Simulation summary

DFT-r2SCAN gives SmRh3 (space group P63/mmc) an abs. cross section per particle volume (small sphere in water, 400–700 nm) of 12 μm²/μm³ and an abs. cross section per particle volume (small sphere in water, 700–1350 nm) of 3.3 μm²/μm³.
DFT-r2SCAN gives tetragonal LaZrRh (space group P4/nmm) an abs. cross section per particle volume (small sphere in water, 400–700 nm) of 14 μm²/μm³ and an abs. cross section per particle volume (small sphere in water, 700–1350 nm) of 6.0 μm²/μm³.
DFT-r2SCAN gives orthorhombic Sr₂GaSn₃ (space group Pmm2) an abs. cross section per particle volume (small sphere in water, 400–700 nm) of 14 μm²/μm³ and an abs. cross section per particle volume (small sphere in water, 700–1350 nm) of 10 μm²/μm³.
DFT-r2SCAN predicts that orthorhombic Ag₅Au₆Sb (space group Immm) has an abs. cross section per particle volume (small sphere in water, 400–700 nm) of 23 μm²/μm³ and an abs. cross section per particle volume (small sphere in water, 700–1350 nm) of 2.6 μm²/μm³.
DFT-r2SCAN gives hexagonal Hf₆Ga₂B (space group P-62m) an abs. cross section per particle volume (small sphere in water, 400–700 nm) of 16 μm²/μm³ and an abs. cross section per particle volume (small sphere in water, 700–1350 nm) of 5.1 μm²/μm³.
DFT-r2SCAN predicts that TiAgZn (space group P4/nmm) has an abs. cross section per particle volume (small sphere in water, 400–700 nm) of 17 μm²/μm³ and an abs. cross section per particle volume (small sphere in water, 700–1350 nm) of 3.7 μm²/μm³.
DFT-r2SCAN predicts that orthorhombic SrNi₂In₅ (space group Immm) has an abs. cross section per particle volume (small sphere in water, 400–700 nm) of 15 μm²/μm³ and an abs. cross section per particle volume (small sphere in water, 700–1350 nm) of 4.6 μm²/μm³.
DFT-r2SCAN gives hexagonal AcPd₃Au₂ (space group P6/mmm) an abs. cross section per particle volume (small sphere in water, 400–700 nm) of 17 μm²/μm³ and an abs. cross section per particle volume (small sphere in water, 700–1350 nm) of 4.2 μm²/μm³.
DFT-r2SCAN predicts that hexagonal Zr₄InC₂As (space group P-6m2) has an abs. cross section per particle volume (small sphere in water, 400–700 nm) of 15 μm²/μm³ and an abs. cross section per particle volume (small sphere in water, 700–1350 nm) of 6.0 μm²/μm³.
r2SCAN+rVV10 gives monoclinic ScHfTe₄ (space group P2/m) an abs. cross section per particle volume (small sphere in water, 400–700 nm) of 21 μm²/μm³ and an abs. cross section per particle volume (small sphere in water, 700–1350 nm) of 8.4 μm²/μm³.
DFT-r2SCAN gives tetragonal AgAuO₂ (space group I4₁22) an abs. cross section per particle volume (small sphere in water, 400–700 nm) of 13 μm²/μm³ and an abs. cross section per particle volume (small sphere in water, 700–1350 nm) of 12 μm²/μm³.
DFT-r2SCAN predicts that HfZr2Sn (space group P4/mmm) has an abs. cross section per particle volume (small sphere in water, 400–700 nm) of 16 μm²/μm³ and an abs. cross section per particle volume (small sphere in water, 700–1350 nm) of 4.5 μm²/μm³.
DFT-r2SCAN gives tetragonal MgNb₃Ir₄ (space group P4/mmm) an abs. cross section per particle volume (small sphere in water, 400–700 nm) of 9.7 μm²/μm³ and an abs. cross section per particle volume (small sphere in water, 700–1350 nm) of 6.2 μm²/μm³.
DFT-r2SCAN gives Mg5Ag3In (space group P63/mcm) an abs. cross section per particle volume (small sphere in water, 400–700 nm) of 8.6 μm²/μm³ and an abs. cross section per particle volume (small sphere in water, 700–1350 nm) of 2.1 μm²/μm³.
DFT-r2SCAN gives tetragonal Sr₂CaZn₃ (space group P4/mmm) an abs. cross section per particle volume (small sphere in water, 400–700 nm) of 37 μm²/μm³ and an abs. cross section per particle volume (small sphere in water, 700–1350 nm) of 7.4 μm²/μm³.
DFT-r2SCAN gives orthorhombic Ba₂Pt₂In (space group Immm) an abs. cross section per particle volume (small sphere in water, 400–700 nm) of 21 μm²/μm³ and an abs. cross section per particle volume (small sphere in water, 700–1350 nm) of 7.2 μm²/μm³.